r2SCAN+rVV10 predicts that the hexagonal Au3 Sb1 Sn2 (0001) surface (P63/mmc) has an electron work function of 4.87 eV.
r²SCAN predicts that the (113) surface of Pd6PbSn (P4/mmm) has an electron work function of 4.50 eV.
PBEsol predicts that the tetragonal Bi1 In1 (110) surface (P4/mmm) has an electron work function of 3.95 eV.
r²SCAN predicts that the trigonal K2 O2 Y1 (0001) surface (P-3m1) has an electron work function of 3.26 eV.
r²SCAN gives the tetragonal Ge1 Ir3 (103) surface (I4/mcm) an electron work function of 4.99 eV.
PBEsol gives the tetragonal Al1 Cu3 (112) surface (I4/mmm) an electron work function of 4.89 eV.
r²SCAN gives the (112) surface of Na2LiMg2In3 (P-4m2) an electron work function of 3.27 eV.
r²SCAN gives the C15 LaMg2 (100) surface an electron work function of 3.18 eV.
PBEsol gives the tetragonal Be3 Ge1 Ru2 (101) surface (P4/mmm) an electron work function of 4.51 eV.
r²SCAN gives the (01-13) surface of SrGe8 (P-3m1) an electron work function of 4.50 eV.
r2SCAN+rVV10 predicts that the trigonal Ta2 Ti1 (21-30) surface (P-3m1) has an electron work function of 4.41 eV.
r²SCAN predicts that the tetragonal Ba1 Cs4 P1 (102) surface (P4/nmm) has an electron work function of 1.94 eV.
r²SCAN gives the trigonal Cu1 Mn3 Ni2 (10-13) surface (P-3m1) an electron work function of 4.25 eV.
r²SCAN predicts that the cubic Hf1 Mo2 (311) surface (Fd-3m) has an electron work function of 3.94 eV.
r²SCAN gives the hexagonal C1 Ga3 Ta5 (10-10) surface (P63/mcm) an electron work function of 4.76 eV.
r²SCAN predicts that the tetragonal Be2 Cu1 (101) surface (I4/mmm) has an electron work function of 4.47 eV.